Q: What does r2SCAN+rVV10//rev-vdW-DF2 give for the reaction AlH(acac)* → Al(acac)* + H* on Al/Ir-terminated IrAl(110) (acac: acetylacetonate) (remark: the same calculation in rev-vdW-DF2 missed its lab check; a bond is so stretched that an adsorbate may be little more than its pieces)?
A: The forward activation barrier from the adsorbed reactant is 0.21 eV.

Q: What does RPBE//rev-vdW-DF2 give for HCHO* -> CH2* + O* on IrSi(011) with Si termination, in the b < a < c setting?
A: The forward activation barrier from the adsorbed reactant is 1.20 eV and the E_a,app (from the gas-phase reactant) is 0.02 eV.

Q: What does r2SCAN+rVV10//rev-vdW-DF2 give for the reaction Al(CH3CH(CH2)CH3)(EtCp)* → Al(CH3CH(CH2)CH3)* + (EtCp)* on Al/Ni-terminated NiAl(110) (remark: the same calculation in rev-vdW-DF2 missed its lab check)?
A: The forward activation barrier from the adsorbed reactant is 0.25 eV.

Q: What does optB88-vdW//rev-vdW-DF2 give for the reaction HCOOH* → HCO* + OH* on Ru(0001) precovered with 1.9 (EtCp) per nm² (lateral cell area: 1.59 nm²) (remark: the same calculation in rev-vdW-DF2 missed its lab check on clean surfaces' barriers)?
A: The forward activation barrier from the adsorbed reactant is 0.23 eV.

Task: estimate the RPBE//rev-vdW-DF2 result for the SiClCH3* → CH3* + SiCl* reaction on silicon-terminated PtSi(011) (axes b < a < c).
Answer: forward activation barrier from the adsorbed reactant 1.06 eV

Task: estimate the RPBE//rev-vdW-DF2 result for F loss from TaNF2* to give TaNF* and F* on the N-terminated (10-11) facet of epsilon-TaN.
Answer: forward activation barrier from the adsorbed reactant 0.57 eV

Q: What does rev-vdW-DF2 give for the reaction AlH2I* → AlH2* + I* on Al-terminated Al3Ti(110) (remark: this method missed its lab check)?
A: The forward activation barrier from the adsorbed reactant is 0.20 eV and the E_a,app (from the gas-phase reactant) is -1.86 eV.

Q: What does RPBE//rev-vdW-DF2 give for the reaction Ni(CH2CHCH2)* → Ni* + CH2CHCH2* on Ni/Si-terminated NiSi(111) (remark: the saddle has no imaginary mode on a rigid slab)?
A: The forward activation barrier from the adsorbed reactant is 1.05 eV.

Q: What does r2SCAN+rVV10//rev-vdW-DF2 give for dissociation of adsorbed cyclo[CCCH2CH2CCHCHCH2] into cyclo[CCCH2CHCCHCHCH2]* and H* on Rh(211) (remark: the same calculation in rev-vdW-DF2 missed its lab check; the slab's lower magnetic state isn't used)?
A: The forward activation barrier from the adsorbed reactant is 0.63 eV.

Q: What does rev-vdW-DF2 give for CH3C(C)(CH3)NH2* dissociation into CH3C(C)CH3* and NH2* on Ir(111) (remark: this method missed its lab check)?
A: The forward activation barrier from the adsorbed reactant is 0.98 eV.

Task: estimate the optB88-vdW//rev-vdW-DF2 result for the reaction cyclo[CH2CH2CH2CH2CH]* → cyclo[CH2CH2CH2CHCH]* + H* on Si-terminated MnP-type RhSi(011) (axes b < a < c) (remark: the same calculation in rev-vdW-DF2 missed its lab check).
Answer: forward activation barrier from the adsorbed reactant 1.25 eV

Task: estimate the rev-vdW-DF2 result for the decomposition of surface-bound CH2N to surface-bound CH2 and nitrogen adatom on Co(0001) (remark: this method missed its lab check).
Answer: forward activation barrier from the adsorbed reactant 1.34 eV

Task: estimate the rev-vdW-DF2 result for the elementary step AlH3* + * → AlH2* + H* on Al3Ta(110) with Al termination (remark: this method missed its lab check; the top lies below the separated reactants or products).
Answer: forward activation barrier from the adsorbed reactant 0.55 eV and E_a,app (from the gas-phase reactant) -1.60 eV

Task: estimate the r2SCAN+rVV10//rev-vdW-DF2 result for the surface reaction CHCHCHCC_ads → CHCHCH_ads + C2_ads at the Al-terminated (001) surface of θ-CuAl2 (remark: the same calculation in rev-vdW-DF2 missed its lab check).
Answer: forward activation barrier from the adsorbed reactant 1.00 eV

Task: estimate the r2SCAN+rVV10//rev-vdW-DF2 result for the dissociation of adsorbed CH3CH into adsorbed CH2CH and H on Mo/N-terminated β-Mo2N(001) (remark: the same calculation in rev-vdW-DF2 missed its lab check).
Answer: forward activation barrier from the adsorbed reactant 0.43 eV

Task: estimate the rev-vdW-DF2 result for decomposition of adsorbed Ti(NH2)Br to adsorbed TiBr and adsorbed NH2 on N/Ti-terminated TiN(100) (remark: this method missed its lab check).
Answer: forward activation barrier from the adsorbed reactant 1.95 eV

Task: estimate the optB88-vdW//rev-vdW-DF2 result for the decomposition SiN(CH3)2* ⟶ N(CH3)2* + Si* over Si-terminated TaSi2(10-12) (remark: the same calculation in rev-vdW-DF2 missed its lab check).
Answer: forward activation barrier from the adsorbed reactant 0.75 eV

Q: What does rev-vdW-DF2 give for Al–ligand bond scission in Al(N(CH3)2)3* giving Al(N(CH3)2)2* + N(CH3)2* on the Al/Sc termination of Al3Sc(111) (remark: this method missed its lab check)?
A: The forward activation barrier from the adsorbed reactant is 0.49 eV and the E_a,app (from the gas-phase reactant) is -1.54 eV.

Q: What does rev-vdW-DF2 give for the reaction CH3N(CH2)CH3* → CH3N(CH)CH3* + H* on Cu(111) (remark: this method missed its lab check)?
A: The forward activation barrier from the adsorbed reactant is 1.09 eV.

Task: estimate the rev-vdW-DF2 result for the reaction Al(Me-amd)Cl* → Al(Me-amd)* + Cl* on Al-terminated RuAl(100) (Me-amd: N,N'-dimethylacetamidinate) (remark: this method missed its lab check).
Answer: forward activation barrier from the adsorbed reactant 0.44 eV

Q: What does optB88-vdW//rev-vdW-DF2 give for the reaction SiH3* → SiH2* + H* on Si-terminated ZrSi2(021) (axes c < a < b) (remark: the same calculation in rev-vdW-DF2 missed its lab check)?
A: The forward activation barrier from the adsorbed reactant is 0.59 eV.

Task: estimate the RPBE//rev-vdW-DF2 result for the reaction SiH2I2* → SiHI2* + H* on Si-terminated TiSi(210) (axes b < c < a) (remark: it probably has a faster way to split).
Answer: forward activation barrier from the adsorbed reactant 0.17 eV and E_a,app (from the gas-phase reactant) -0.60 eV

Q: What does RPBE//rev-vdW-DF2 give for SiCl3N(CH3)2(a) → SiCl2N(CH3)2(a) + Cl(a) on the Si-terminated (112) face of the tetragonal polymorph of MoSi2 (remark: the saddle is mainly another motion than the bond's breaking; the reactant is unbound in this method, so this means little)?
A: The forward activation barrier from the adsorbed reactant is 0.98 eV.

Q: What does RPBE//rev-vdW-DF2 give for the reaction CH3N(C)CH2C(CH)O* → CH3N(C)CH2CO* + CH* on Ni(111)?
A: The forward activation barrier from the adsorbed reactant is 0.66 eV.

Q: What does r2SCAN+rVV10//rev-vdW-DF2 give for the reaction cyclo[C(CH2CH3)(SiH)CHCHCHCH]* → cyclo[C(CH2CH3)(Si)CHCHCHCH]* + H* on Si-terminated CoSi2(111) (remark: the same calculation in rev-vdW-DF2 missed its lab check)?
A: The forward activation barrier from the adsorbed reactant is 0.95 eV.

Task: estimate the RPBE//rev-vdW-DF2 result for cyclo[CH(O)CHCHCHCH]_ads → Cp_ads + O_ads on the (321) facet of Mo.
Answer: forward activation barrier from the adsorbed reactant 0.25 eV

Task: estimate the rev-vdW-DF2 result for the reaction cyclo[C(CH2CH3)(SiI)CHCHCHCH]* → (EtCp)* + SiI* on Si-terminated NiSi2(111) (remark: this method missed its lab check).
Answer: forward activation barrier from the adsorbed reactant 0.68 eV

Task: estimate the rev-vdW-DF2 result for the reaction MoO2Br2* → MoOBr2* + O* on Si-terminated Mo3Si(110) (remark: this method missed its lab check; it probably has a faster way to split).
Answer: forward activation barrier from the adsorbed reactant 0.77 eV and E_a,app (from the gas-phase reactant) -2.61 eV

Task: estimate the rev-vdW-DF2 result for the dissociation of adsorbed AlFI3 into adsorbed AlFI2 and I on the Al/Rh-terminated RhAl(110) surface (remark: this method missed its lab check; an adsorbate has partly split; the barrier may be too low, as DFT didn't follow the whole path).
Answer: forward activation barrier from the adsorbed reactant 0.18 eV

Task: estimate the RPBE//rev-vdW-DF2 result for the reaction SiHN(CH3)2* → N(CH3)2* + SiH* on Ni-terminated δ-Ni2Si(100) (axes b < a < c).
Answer: forward activation barrier from the adsorbed reactant 1.39 eV

Task: estimate the r2SCAN+rVV10//rev-vdW-DF2 result for the dissociation of adsorbed cyclo[CH2CH2CHCHCH] into adsorbed CpH and H on the Al/Co-terminated CoAl(110) surface (remark: the same calculation in rev-vdW-DF2 missed its lab check; the slab's lower magnetic state isn't used).
Answer: forward activation barrier from the adsorbed reactant 0.24 eV

Q: What does RPBE//rev-vdW-DF2 give for the reaction CNH2* → NH2* + C* on Si-terminated C54-TiSi2(111)?
A: The forward activation barrier from the adsorbed reactant is 0.51 eV.